Simulation summary

Compound  Symmetry  System  Theory  Remark  Defect formation energy [eV]
WMo3S4Te4  Pmm2  neutral Mo vacancy (next to 2 S), 24-atom cell, from the pure elements  rVV10  -  3.41
Mg2RhAl4Ge2  C2/m  neutral aluminum vacancy (VAl), 36-atom cell, chemical potentials of the pure elements  r2SCAN  -  1.21
ordered In0.25Ga0.25Al0.5N  I-42m  neutral aluminum vacancy (VAl), 32-atom cell, chemical potentials of the pure elements  r2SCAN  -  9.38
Ta2W9Mo  I4/mmm  neutral Ta vacancy, 24-atom cell, from the pure elements  PBEsol  -  4.43
La2MnIr3  R-3m  neutral La-on-Mn antisite, 24-atom cell, from the pure elements  PBEsol  -  0.88
Ag5F6  C2/m  neutral Ag vacancy (site 1 of 3), 33-atom cell, Ag-rich  PBEsol  -  0.42
cesium zirconate (Cs2ZrO3)  Cmcm  neutral cesium vacancy (VCs), 36-atom cell, chemical potentials of the pure elements  SevenNet-l3i5+D3(BJ) (machine-learned potential)  -  2.52
Ti3Cu2Al  P4/mmm  neutral H interstitial, 24-atom cell, from the pure elements  AM05  doubtful: it includes the strain energy of another functional's geometry  -0.37
ordered RbSr0.5Ca0.5As  P-4m2  neutral rubidium on the strontium site (RbSr), 24-atom cell, chemical potentials of the pure elements  HSE06  doubtful: it includes the strain energy of another functional's geometry  3.05
Sc6Ga2O  Fm-3m  neutral oxygen vacancy (VO), 36-atom cell, chemical potentials of the pure elements  r2SCAN+D3(BJ)  -  6.66
AgAl5  P4/mmm  neutral hydrogen interstitial (H_i), 24-site supercell, μ_Al at the Al-rich limit  PBEsol  -  0.55
ordered BaIn0.5Ga1.5Ge2  P-4m2  neutral indium on the germanium site (InGe) (site 3 of 3), 30-atom cell, chemical potentials of the pure elements  PBEsol  -  -0.04
Ca2Pd3Sb2  C2/m  neutral antimony vacancy (VSb), 28-atom cell, chemical potentials of the pure elements  r2SCAN+SOC  doubtful: it includes the strain energy of another functional's geometry  2.23
Cd2BiAsO6  Cmc21  neutral bismuth on the cadmium site (BiCd), 40-atom cell, chemical potentials of the pure elements  r2SCAN+D3(BJ)-ATM  -  1.89
Ti4TaV3C4  R3m  neutral V vacancy, 24-atom cell, from the pure elements  r2SCAN+SOC  doubtful: it includes the strain energy of another functional's geometry  3.74
Ba3PtAs4  Immm  neutral barium vacancy (VBa) (8-fold site), 40-atom cell, chemical potentials of the pure elements  optB88-vdW  doubtful  3.70
In4Al2N3P3  Cm  neutral indium vacancy (VIn) (next to 1 N and 3 P), 36-atom cell, chemical potentials of the pure elements  r2SCAN+SOC  doubtful: it includes the strain energy of another functional's geometry  2.60
Ba4BiSe2  I41/amd  neutral selenium vacancy (VSe), 28-atom cell, chemical potentials of the pure elements  PBEsol  -  4.36
UNi4Zn  F-43m  neutral Zn vacancy, 24-atom cell, from the pure elements  HSE06  doubtful: it includes the strain energy of another functional's geometry  1.56
RuCoNiAl  I-4m2  neutral nickel on the ruthenium site (NiRu), 32-atom cell, chemical potentials of the pure elements  PBEsol  -  -0.61
ordered K0.5Rb0.5UO3  Fm-3m  neutral rubidium vacancy (VRb), 40-atom cell, chemical potentials of the pure elements  SevenNet-l3i5 (machine-learned potential)  -  1.71
Sr4Zn  I4/mmm  neutral oxygen interstitial (O_i), 25-site supercell, μ_Zn at the Zn-rich limit  HSE06  doubtful: it includes the strain energy of another functional's geometry  -5.13
Mg2CdHg4Te7  Cm  neutral mercury vacancy (VHg) (site 1 of 4), 42-atom cell, chemical potentials of the pure elements  r2SCAN  -  1.80
HfV8W3  P3m1  neutral hafnium on the vanadium site (Hf_V) (site 1 of 4), 36-atom cell, chemical potentials of the pure elements  HSE06  doubtful: it includes the strain energy of another functional's geometry  1.64